Computed values

Formula, Functional, Remark, Thermodynamic threshold energy at 0 K [eV]
the gas-phase dissociative electron attachment e⁻ + SiMe2(NCO) → SiMe(NCO) + CH3⁻, B2GP-PLYP-D3(BJ)//ωB97X-D3(BJ), not checked against measurements, 2.47
gas-phase dissociative ionization e⁻ + BH2(NHMe) → BH(NHMe)⁺ + H + 2 e⁻, PBE0-D3(BJ)//ωB97X-D3(BJ), not checked against measurements, 11.09
gas-phase dissociative ionization e⁻ + SiH(NMe2)2 → Si(NMe2)2⁺ + H + 2 e⁻, r2SCAN-D4//ωB97X-D3(BJ), not checked against measurements, 9.28
the gas-phase dissociative electron attachment e⁻ + SiOCl2 → SiOCl + Cl⁻, B2GP-PLYP-D3(BJ)//ωB97X-D3(BJ), not checked against measurements, 0.74